Computed values

formula, system, functional, remark, result
H_i in a-In-Ga-Zn-O (In:Ga:Zn = 1:2:1), 171-atom sample no. 6, DD-PBE0 + transition-state theory with r2SCAN prefactors, "a learned potential made the glass; the activation energy is too high, to judge by measurements", "log D (base 10, D in cm²/s) at 300 °C with EF pinned at the CBM and trapping in the -1 charge state -12.6; log D (base 10, D in cm²/s) at 400 °C with EF pinned at the CBM and trapping in the -1 charge state -11.0"
gas-phase reaction [Ga(tBu)3]2 → 2 Ga(tBu)3, -, ωB97M-V//PBE0-D3(BJ), the dimer is a loose pair, "enthalpy of dissociation at 298 K 40.9 kJ mol⁻¹; free energy change ΔG for the reaction at 298 K, 1 bar -16 kJ mol⁻¹; free energy change ΔG for the reaction at 500 K, 1 bar -58 kJ mol⁻¹; free energy change ΔG for the reaction at 700 K, 1 bar -100 kJ mol⁻¹"